r2SCAN ΔSCF on r2SCAN+rVV10 geometries predicts that a C atom (in a molecule with no bond to the surface; bonded to 2 O and C) of intact adsorbed CF3COOH on α-cristobalite SiO2(101) slab with single (Q3) silanols at a coverage of 4.9 nm⁻² (areal coverage of 0.61 per square nanometer) (remark: not checked against measurements; less sure, as electrons probably drifted into a level that the hole pulls down) has a C 1s CLS vs. the C site with 2 O and one C as bonded neighbors in gas-phase CF3COOH of -0.55 eV and a ΔBE_final-state(C 1s) vs. C bonded to 2 O and C in CF3COOH(g) of -1.03 eV.